Simulation summary

Within r²SCAN+rVV10, NbWCl8 (C2) is found to have a density of states within about 0.4 eV of the Fermi level of 0.377 states/eV per atom.
Within r2SCAN, Zn replacing Tl (ZnTl) (site 1 of 2) in KNaTl2O2 (Cm) (1 in 12) is found to have a substitution energy of 0.5 eV.
Within PET-OMat-S (machine-learned potential), Cd replacing Si (CdSi) (site 3 of 3) in 6H-carborundum (1 in 24) is found to have a substitution energy of 5.6 eV.
Within HSE12s, In replacing Zn (InZn) in a sheet of SnZnSSe (1 in 9) (remark: doubtful: the k-mesh, or the interpolation on it, may be too coarse) is found to have an electron affinity of 4.1 eV.
Experiment gives SrO (NaCl type, Fm-3m) a formation enthalpy of -592 kJ/mol (298 K). SrO (strontia) (P4_2/mnm) was studied in WC (remark: doubtful: it includes the strain energy of another functional's geometry), where its energy of formation equals -2.7 eV/atom.
Within HSE12s, the (010) face of MgCd2Hg2Te5 (Imm2) (9.2 Å film) is found to have a calculated band gap of 1.9 eV.
Within r2SCAN, SrSb2 (P2_1/m) is found to have a density of states within about 0.4 eV of the Fermi level of 0.221 states/eV per atom.
Within HSE12s, RbCo2Se2 (I4/mmm) is found to have a net moment of 1.0 μB/atom.